Simulation summary

Within GGA-PBEsol, a (110)-oriented film of FeSi₂ (around 8 angstroms thick, outermost iron swapped out for manganese) (remark: doubtful) is found to have a net magnetization of 0.29 μB per atom.
the (10-10) In₃CuCa₃Si₂ surface (P-62m, hexagonal) (d_slab = 18.7 Å) was studied in GGA-PBEsol, where its WF equals 3.15 eV.
Within PET-OMat-S (machine-learned potential), mercury replacing zinc (Hg_Zn) in In₅ZnCa (P4/mmm, tetragonal) (1 out of 4) is found to have a substitution energy of 0.15 eV.
the (1 1 0) AgY₃Mg₂ surface (P4/mmm, tetragonal) (d_slab = 5.2 Å) was studied in GGA-PBEsol, where its surface energy equals 1.07 J/m2.